DFT results

Q: What does HISS give for Sb on the Sn site (7-fold site) in Co₃Sn₇ (Im3̄m, #229) (1/28 substitution)?
A: The near-Fermi-level density of states (DOS, window half-width ≈ 0.4 eV) is 0.261 states/eV per atom.

Task: estimate the r2SCAN result for Mg₄Ni₅Sn₆ (Cm, #8).
Answer: near-Fermi-level density of states (DOS, window half-width ≈ 0.4 eV) 0.454 states/eV per atom

Q: What does r2SCAN give for Rb₂PdBr₃I (Amm2, #38) (remark: doubtful)?
A: The reciprocal of the direction-averaged inverse hole effective mass is 2.414 m₀.

Task: estimate the MACE-MPA-0+D3(BJ) (machine-learned potential) result for CsRb3Ca2H8 (Amm2).
Answer: atomic volume 20.9 Å^3/atom

Q: What does r2SCAN give for Ba3Mg5ZnSb6 (P31m)?
A: The atomic volume is 32.0 Å^3/atom.

Q: What does HSE06 give for a slab cut parallel to the (110) plane of TiV₂Mo (around 9 angstroms thick, outermost titanium swapped out for tantalum)?
A: The E_vac − EF is 4.89 eV.

Task: estimate the PBEsol result for MgLaPdSi₂ (I4̄m2, #119) (remark: without LO-TO splitting).
Answer: highest optical phonon frequency at Γ 412 1/cm

Q: What does r2SCAN give for LaScNiP₂ (P6₃mc, #186)?
A: The E_form is -1.50 eV atom⁻¹.